Simulation summary

1. SbSiSe3 (R-3), neutral Si vacancy, Si-rich: r²SCAN+rVV10 energy of formation 0.91 eV
2. Ca3Si9B36C (R3m), neutral Ca vacancy, Ca-rich: r²SCAN energy of formation 4.13 eV
3. Li3SmSb2 (P-3m1), neutral vacancy on the Sb sublattice (V(Sb)), Sb-rich: r²SCAN energy of formation 3.49 eV
4. Nb4AlC3 MAX phase, neutral vacancy on the C sublattice (V(C)), site 2a at 0 0 0, C-rich: r²SCAN energy of formation 0.54 eV
5. Sr2Pd4CuSb3 (P-4m2), neutral vacancy on the Cu sublattice (V(Cu)), Cu-rich: r²SCAN energy of formation 0.13 eV
6. AgNO3 (R3c), neutral O vacancy, O-rich: r²SCAN energy of formation 1.19 eV
7. CoPt2S4 (Imma), neutral vacancy on the Co sublattice (V(Co)), Co-rich: r²SCAN energy of formation 2.52 eV
8. SrCaMgAs2 (Cmc21), neutral Ca vacancy, Ca-rich: r²SCAN+rVV10 energy of formation 4.00 eV